{"formula": "Na2Li2TaNb3Te8", "sg": "Cm", "xc": "r2SCAN", "remark": "doubtful", "effective mass of electrons [m0]": 0.53}
{"formula": "tetragonal Cs5AgBr4", "sg": "I4/mmm, #139", "xc": "TM", "effective mass of electrons [m0]": 0.45}
{"formula": "Mg2Pb3S3Se2", "sg": "R3m", "xc": "TASK", "effective mass of electrons [m0]": 0.34}
{"formula": "monoclinic Ga3Al2N2P3", "sg": "Cm, #8", "xc": "r2SCAN", "effective mass of electrons [m0]": 0.36}
{"formula": "Al2SiGeO6", "sg": "P31m", "xc": "LDA", "effective mass of electrons [m0]": 0.47}
{"formula": "monoclinic ordered Sn0.5Si0.25Ge0.25N", "sg": "Cm, #8", "xc": "TASK", "effective mass of electrons [m0]": 0.30}
{"formula": "tetragonal Na3SbO4", "sg": "P4122, #91", "xc": "r2SCAN", "effective mass of electrons [m0]": 0.40}
{"formula": "CdCl2", "sg": "R-3m", "xc": "rev-vdW-DF2", "effective mass of electrons [m0]": 0.35}
{"formula": "monoclinic ordered In0.5Ga0.5Al2NP2", "sg": "Cm, #8", "xc": "r2SCAN-L", "effective mass of electrons [m0]": 0.20}
{"formula": "monoclinic Pb2SeO4F2", "sg": "C2/c, #15", "xc": "PBEsol", "effective mass of electrons [m0]": 1.00}
{"formula": "monoclinic Ca2HgBr6", "sg": "C2/m, #12", "case": "isolated sheet, layer count 3", "xc": "LDA", "effective mass of electrons [m0]": 0.43}
{"formula": "orthorhombic RbAlS2", "sg": "Ama2, #40", "xc": "r2SCAN+SOC", "effective mass of electrons [m0]": 0.39}
{"formula": "InGa2TeSe2", "sg": "Cm", "xc": "rev-vdW-DF2", "remark": "doubtful: the gap is so narrow that the bands may be inverted", "effective mass of electrons [m0]": 0.07}
{"formula": "tetragonal NaAgIn2Te4", "sg": "I-42m, #121", "xc": "r2SCAN", "effective mass of electrons [m0]": 0.11}
{"formula": "rhombohedral ordered In0.5Ga0.5AlS3", "sg": "R3, #146", "xc": "SCAN", "effective mass of electrons [m0]": 0.19}
{"formula": "triclinic BaSrSI2", "sg": "P1, #1", "xc": "r2SCAN+D3(BJ)", "remark": "doubtful", "effective mass of electrons [m0]": 0.87}